Simulation summary

1. D019 titanium trialuminide: PBEsol+DMFT largest persistent d-electron local moment in the paramagnet 0.201 Bohr magnetons, highest instantaneous on-site magnetic moment of the d electrons 1.673 Bohr magnetons
2. A15 PtMo₃, Pd-on-Mo substitution, 8.33% Pd doping: PBEsol+DMFT largest persistent d-electron local moment in the paramagnet 0.133 Bohr magnetons, highest instantaneous on-site magnetic moment of the d electrons 1.796 Bohr magnetons
3. Co3Pt3Ni2 [Immm], (100) surface, 3.6 Å film: PBEsol+DMFT largest persistent d-electron local moment in the paramagnet 1.876 Bohr magnetons, highest instantaneous on-site magnetic moment of the d electrons 1.975 Bohr magnetons
4. GaIrFeTi [F4̄3m], Pt-on-Ir substitution, on 1 of 8 sublattice sites: PBEsol+DMFT largest persistent d-electron local moment in the paramagnet 0.341 Bohr magnetons, highest instantaneous on-site magnetic moment of the d electrons 1.718 Bohr magnetons
5. dinickel boride [I4/mcm], Fe-on-Ni substitution, on 1 of 16 sublattice sites: PBEsol+DMFT largest persistent d-electron local moment in the paramagnet 1.352 Bohr magnetons, highest instantaneous on-site magnetic moment of the d electrons 2.110 Bohr magnetons
6. Ni3AuSn2Sb [P1]: PBEsol+DMFT largest persistent d-electron local moment in the paramagnet 0.058 Bohr magnetons, highest instantaneous on-site magnetic moment of the d electrons 0.967 Bohr magnetons, m*/m_band 1.215
7. (101̄1) Sn₆Co₆Ti surface [P6/mmm], 4.0 Å slab: PBEsol+DMFT largest persistent d-electron local moment in the paramagnet 0.848 Bohr magnetons, highest instantaneous on-site magnetic moment of the d electrons 1.762 Bohr magnetons
8. tetragonal CuSrO₂: PBEsol+DMFT largest persistent d-electron local moment in the paramagnet 0.164 Bohr magnetons, highest instantaneous on-site magnetic moment of the d electrons 0.749 Bohr magnetons
9. nickel monoboride [Cmcm]: PBEsol+DMFT largest persistent d-electron local moment in the paramagnet 0.028 Bohr magnetons, highest instantaneous on-site magnetic moment of the d electrons 1.055 Bohr magnetons
10. NbYN₂O [Pmc2₁]: PBEsol+DMFT largest persistent d-electron local moment in the paramagnet 0.025 Bohr magnetons, highest instantaneous on-site magnetic moment of the d electrons 1.482 Bohr magnetons
11. Heusler GaMnCo₂ [Fm3̄m]: PBEsol+DMFT largest persistent d-electron local moment in the paramagnet 3.241 Bohr magnetons, highest instantaneous on-site magnetic moment of the d electrons 3.463 Bohr magnetons
12. L10 NiFe [P4/mmm]: PBEsol+DMFT largest persistent d-electron local moment in the paramagnet 2.232 Bohr magnetons, highest instantaneous on-site magnetic moment of the d electrons 2.585 Bohr magnetons
13. FeB2 [P63/mmc], (10-10) surface, 7.2 Å film: PBEsol+DMFT largest persistent d-electron local moment in the paramagnet 0.698 Bohr magnetons, highest instantaneous on-site magnetic moment of the d electrons 1.806 Bohr magnetons, m*/m_band 1.854
14. Hf2NiAl3 [R-3m]: PBEsol+DMFT largest persistent d-electron local moment in the paramagnet 0.081 Bohr magnetons, highest instantaneous on-site magnetic moment of the d electrons 1.020 Bohr magnetons
15. Ir3Rh [Pm-3m], (111) surface, 4.4 Å film: PBEsol+DMFT largest persistent d-electron local moment in the paramagnet 0.169 Bohr magnetons, highest instantaneous on-site magnetic moment of the d electrons 1.303 Bohr magnetons, m*/m_band 1.065
16. Pt₃TiSi₃Ge [Pm], neutral Ge on the Si site (next to 5 Pt, 2 Si and 1 Ti), calculated in a cell of 32 atoms: PBEsol+DMFT largest persistent d-electron local moment in the paramagnet 0.229 Bohr magnetons, highest instantaneous on-site magnetic moment of the d electrons 1.619 Bohr magnetons